First-principles data

formula, case, method, remark, result
InGaZnO4 in a low-density amorphous state at 4.75 g/cm³, "Zn atom (bonded to 4 O at 1.92 to 2.01 Å), no defects, quench #1", r²SCAN, such values missed their lab check; a learned potential made the glass, C_Q(⁶⁷Zn) 18.5 MHz; electric-field-gradient (EFG) asymmetry η 0.74
amorphous In-Ga-Zn oxide (In:Ga:Zn = 1:1:4), "Zn atom (bonded to 3 O; to 4 O without the defect; 1.77 Å from the defect) at an O vacancy (charge 0; the missing O was bonded to 1 In, 1 Ga and 1 Zn; nearest metals In at 1.1 Å, Zn at 1.8 Å, Ga at 2.9 Å, Zn at 3.1 Å and Zn at 3.3 Å)", LAK on r2SCAN geometries, such values missed their lab check; a learned potential made the glass, C_Q(⁶⁷Zn) 21.9 MHz
amorphous In-Zn-O with In:Zn = 1:3, "Zn atom (bonded to 5 O at 1.97 to 2.22 Å), no defects, quench #2", LAK on r2SCAN geometries, such values missed their lab check; a learned potential made the glass, C_Q(⁶⁷Zn) 21.3 MHz
amorphous Ga-Zn-O with Ga:Zn = 1:1, "Zn atom (bonded to 3 O and 1 H; to 4 O without the defect; 1.83 Å from the defect) at an O vacancy holding two H (charge 0; as two H on metals; the missing O was bonded to 2 Ga and 2 Zn; nearest metals Ga at 1.9 Å, Zn at 2.3 Å, Zn at 2.7 Å, Zn at 3.0 Å and Ga at 3.0 Å)", HSE06 on r2SCAN geometries, such values missed their lab check; a learned potential made the glass, C_Q(⁶⁷Zn) 25.0 MHz